Simulation summary

| Crystal | System | Method | Remark | Change in adsorption energy from the clean surface (positive if weaker) [eV] |
|---|---|---|---|---|
| H2 adsorbed on Rh(111) precovered with 2.5 Me-amd per nm² | 1.57 nm² cell, Me-amd: N,N'-dimethylacetamidinate | RPBE//rev-vdW-DF2 | the same calculation in rev-vdW-DF2 missed its lab check on clean surfaces; it may split as it lands; the clean surface's cell may differ in width | 0.19 |